Calculated properties

| Compound | Symmetry | System | Method | Remark | Result |
|---|---|---|---|---|---|
| Zr2PtGe2 | P4/mbm | neutral Pt vacancy, 30-atom cell, from the pure elements | vdW-DF-cx | doubtful: it includes the strain energy of another functional's geometry | energy of formation 2.46 eV |
| La₃ScZn₄ | P4/mmm | (110) surface, 12.3 Å film | PET-MAD-S 1.6 (machine-learned potential) | - | specific surface energy 0.89 J/m² |
| CrITe₂ | C2/m | point defect I_{Te} (q = 0) (next to 1 Cr and 2 Te), 24-atom cell | PBEsol+DMFT | - | largest lasting magnetic moment of any d shell in the paramagnetic regime 3.524 Bohr magnetons; maximum instantaneous local moment of a d shell 3.720 Bohr magnetons |
| CsCl-type AuSc | - | point defect Hf_{Sc}, 1 in 16 | HSE06 | - | density of electronic states g(E) within roughly 0.4 eV on either side of the Fermi level 0.515 states/eV per atom |
| Ca2MgZn4Al3 | C222 | Ni substituting for Al (5-fold site), 1 in 9 | GGA-PBEsol | - | density of electronic states g(E) within roughly 0.4 eV on either side of the Fermi level 0.490 states/eV per atom |
| CuP₂U | I4/mmm | point defect As_{P} (4-fold site), 12.5% As | GGA-PBEsol | - | density of electronic states g(E) within roughly 0.4 eV on either side of the Fermi level 1.345 states/eV per atom; spin polarization near the Fermi level 56.28 %; net μ_spin per cell 6.477 Bohr magnetons; largest local spin magnetic moment μ_spin 1.374 Bohr magnetons |
| TaCoGe | P-43m | - | GGA-PBEsol | - | E_f -0.15 eV per atom |
| alpha-CuH₄O₄P₂ | - | point defect V_{O} (q = 0) (site 2 of 2), 44-atom cell | LDA | - | net μ_spin per cell 0.000 Bohr magnetons; largest local spin magnetic moment μ_spin 0.000 Bohr magnetons |
| Cs3MnI5 | I4/mcm | neutral Cs interstitial, 36-atom cell | vdW-DF-cx | - | net μ_spin per cell 19 Bohr magnetons; largest local spin magnetic moment μ_spin 4.293 Bohr magnetons |
| CoS₄Ti₂ | C2/m | (010) surface, 6.6 Å film | r²SCAN | - | computed energy band gap 0.00 eV |
| S₆SnZr₂ | P-3m1 | point defect Snᵢ (q = 0), 36-atom cell, from the pure elements | r²SCAN+D3(BJ) | - | energy of formation 1.14 eV |
| In₃Sb₂ | P-3m1 | (10-10) surface, 17.0 Å film | vdW-DF-cx | - | density of electronic states g(E) within roughly 0.2 eV on either side of the Fermi level 0.251 states/eV per atom |